Computed values

NiSiF6 (space group R-3); r²SCAN+U; electron mass (in the ab plane) 13 m_e; electron mass (along c) 7.5 m_e
triclinic C₁₀H₁₂N₂NiO₆S₂ (space group P1̄); r²SCAN+rVV10; electron mass (at 14° from the normal to the ab plane) 4.6 m_e; electron mass (at 16° from [110]) 7.8 m_e; electron mass (at 11° from [1−10]) 25 m_e